Simulation summary

Formula, Symmetry, Method, Remark, Formation energy [eV/atom]
lithium nitridoferrate(III), #72, rSCAN, doubtful: it includes the strain energy of another functional's geometry, -0.48
NbSeTe, #187, vdW-DF2, -, -0.54